Calculations on an O atom (bonded to 3 In and 1 Zn; 3.66 Å from the defect) at an O vacancy (charge 0; the missing O was bonded to 2 Ga and 3 Zn; nearest metals Zn at 1.7 Å, Ga at 1.7 Å, Ga at 2.3 Å, Zn at 2.4 Å and Zn at 2.5 Å) in amorphous InGaZnO4 of low density (5.53 g/cm³) with r2SCAN meta-GGA (remark: not checked against measurements; a learned potential made the glass; with the core hole its sign may differ) yield an O 1s binding energy shift in the initial-state approximation, relative to the O mean in the pristine film of 0.26 eV and an initial-state O 1s core-level binding energy shift relative to the same atom in the defect-free structure of -0.01 eV.